Simulation summary

compound	symmetry	system	method	result
Y3Pt2In3	P-62m	-	r²SCAN+rVV10	density 9.04 g/cm³; energy above competing phases 23 meV/atom; cohesive energy 5.15 eV/atom; states at Fermi level 0.55 per eV per atom
Ca2BiO4	Pbam	-	r2SCAN meta-GGA	density 5.86 g/cm³; energy above competing phases 42 meV/atom; cohesive energy 4.87 eV/atom; states at Fermi level 0.31 per eV per atom
La2NiRhO6	P21/c	-	r2SCAN meta-GGA	density 7.29 g/cm³; energy above competing phases 4 meV/atom; cohesive energy 5.94 eV/atom
CuHg2AlS4	I-4	-	r2SCAN meta-GGA	density 5.90 g/cm³; energy above competing phases 16 meV/atom; cohesive energy 3.12 eV/atom
Zn3Ni3(AsO4)4	P2_1/c	-	r²SCAN+U	density 4.95 g/cm³; energy above competing phases 49 meV/atom
Gd2HgS4	Fd-3m	-	r2SCAN meta-GGA	density 5.82 g/cm³; energy above competing phases 37 meV/atom; cohesive energy 4.61 eV/atom
MgHfN2	R-3m	-	r2SCAN meta-GGA	density 8.54 g/cm³; energy above competing phases 13 meV/atom; cohesive energy 6.08 eV/atom
B35 FeGe	-	-	r2SCAN meta-GGA	density 7.27 g/cm³; energy above competing phases 58 meV/atom; cohesive energy 4.26 eV/atom; states at Fermi level 0.64 per eV per atom
SrHfGeO5	C2/c	-	r²SCAN+rVV10	density 6.29 g/cm³; energy above competing phases -11 meV/atom; cohesive energy 6.43 eV/atom
Tc2Si	Pnma	-	r2SCAN meta-GGA	density 8.96 g/cm³; energy above competing phases 154 meV/atom; cohesive energy 6.00 eV/atom; states at Fermi level 0.78 per eV per atom
YbPSe3	R-3	-	r²SCAN+rVV10	density 5.60 g/cm³; energy above competing phases 30 meV/atom; cohesive energy 3.78 eV/atom
CaZn2P2	P-3m1	-	r²SCAN+rVV10	density 4.11 g/cm³; energy above competing phases -105 meV/atom; cohesive energy 3.38 eV/atom
PtSc2O4	I4/mmm	-	r2SCAN meta-GGA	density 7.11 g/cm³; energy above competing phases 421 meV/atom; states at Fermi level 0.17 per eV per atom
Pr2Tc	Pnma	non-spin-polarized	r2SCAN meta-GGA	density 7.87 g/cm³; states at Fermi level 0.701 per eV per atom
YTe3	Cmcm	-	rev-vdW-DF2	density 6.54 g/cm³; energy above competing phases -21 meV/atom; states at Fermi level 0.239 per eV per atom
UTiNb2O10	Fddd	-	r2SCAN meta-GGA	density 5.50 g/cm³; energy above competing phases -7 meV/atom; cohesive energy 6.77 eV/atom